[r2SCAN] MgCaSb (space group I4/mmm), substitutional Sc on the Ca site, site fraction 1/18: substitution energy = 0.6 eV